Simulation summary

HfTa5C6 [C2/m]
functional: r2SCAN
density: 14.15 g cm⁻³
energy relative to competing phases: -2 meV atom⁻¹
cohesive energy of the solid: 8.40 eV atom⁻¹
D(EF): 0.29 per eV per atom

CaPd2Si2 [I4/mmm]
functional: r²SCANh
volume: 17.3 Å³ per atom

Ag2SeO4 [Fddd]
functional: HSE06
theoretical min. direct gap: 2.07 eV
theoretical electronic band gap Eg with SOC included: 2.05 eV

Ra5Ga6O14 [Cmc2_1]
functional: HSE06
formation energy from the elements: -2.26 eV atom⁻¹